crystal, method, remark, activation energy for migration of the Ta–vacancy pair on Ir sites along [001] [eV], activation energy for migration of the Ta–vacancy pair on Ir sites along [1-20] [eV], Em of the Ta interstitial/interstitialcy along [001] [eV], Em of the Ta interstitial/interstitialcy along [1-20] [eV]
tantalum grain-boundary diffusion along the CSL Σ5 (210)[001] symmetric tilt boundary in face-centred cubic iridium, RPBE, the same calculation in r2SCAN missed its lab check, 1.72, 1.76, 1.82, 2.22